Computed values

LDA run on rock-salt cesium fluoride finished: mean electronic dielectric constant ε∞ = 2.529, long-wavelength index of refraction (isotropic average) = 1.590, optical birefringence (extraordinary minus ordinary) = 0.000 [experimental value: electronic permittivity = 2.2, refractive index = 1.48 (at 390 nm)]
PBEsol run on Rb2Li2ZnCdSe4 in C222 finished: mean electronic dielectric constant ε∞ = 5.301, long-wavelength index of refraction (isotropic average) = 2.302